First-principles data

r²SCAN+rVV10 gives Hf-substituted perovskite SrTiO₃ (1 Hf on Ti sites per 4 formula units) ((001) epilayer with +3% biaxial strain, sp. gr. P2) (remark: not checked against measurements; for one orientation of the dopants) a largest deviation of O from its ideal lattice site of 0.31 Å.
optB86b-vdW predicts that a 4-layer stack of WSi2N4 in AbBcBbA BcCaCcB CaAbAaC AbBcBbA stacking (sites lettered from the bottom, anions in capitals) (remark: not checked against measurements) has an absolute VBM position (referenced to the vacuum above) of -4.880 eV and an energy of the conduction band bottom with the top-side vacuum level set to zero of -3.233 eV.
optB88-vdW//r²SCAN+rVV10 predicts that the reaction HfCp2Me2 → Hf(C5H5)Me2* + C5H5* (HfCp2Me2 = bis(cyclopentadienyl)dimethylhafnium) on bare C54-TiSi2(001) (1.57 nm² cell) (remark: r2SCAN+rVV10 missed its lab check on barriers; other bonds change too; the saddle may be that of another motion; the slab has a lower form) has a saddle-point energy relative to the isolated reactants of -1.08 eV.
LAK on r²SCAN geometries gives an In atom (bonded to 5 O at 2.06 to 2.24 Å) in non-crystalline In-Zn oxide of metal composition In:Zn = 2:1 (defect-free quenched configuration #2) (remark: such values missed their lab check, which had only other elements; a learned potential made the glass) a ¹¹⁵In quadrupole coupling C_Q (eQV_zz/h) of -80 MHz.
rev-vdW-DF2 gives a 4-atom copper cluster supported on bare β-Si₃N₄(0001) (most stable cluster geometry obtained, surface reaction not included) (remark: the same calculation in r2SCAN+rVV10 missed its lab check; the surface is metastable, as it has a lower form) a binding energy per atom relative to isolated adatoms (positive = bound) of 0.27 eV, a detachment energy of one atom to an isolated adatom of 0.55 eV, an energy per metal atom referenced to the bulk phase of the metal of 0.21 eV, a binding energy per atom relative to free atoms (positive = bound) of 3.39 eV and an energy cost of dividing into two surface-bound clusters with 2 and 2 atoms of 0.35 eV.
optB88-vdW//rev-vdW-DF2 predicts that the reaction HMe-amd* → Me-amd* + H* on Al-terminated RuAl(100) (HMe-amd: N,N'-dimethylacetamidine, Me-amd: N,N'-dimethylacetamidinate) (remark: not checked against measurements) has a reaction energy with each species adsorbed separately of -0.75 eV.
PW6B95-D3(BJ)//ωB97X-D3(BJ) predicts that the gas-phase oxidative addition CoCp(CO) + NH3 → CoH(NH2)Cp(CO) (remark: the same calculation in ωB97M-V missed its lab check on activation energies) has a H(TS) − H(separated reactants) at 298 K on the singlet (S = 0) surface of 109.7 kJ mol⁻¹.
ωB97M-V/SMD//B3LYP-D4 with 12 explicit outer waters gives the [Co(C₂H₃N₃)(H₂O)₅]²⁺ complex in water (octahedral, quartet, ligand bound by 1 ring N, protonated at ring N; ligand, in any protonation state: 1,2,4-triazole) a total IAO charge of the explicit outer hydration shell of 0.51 e.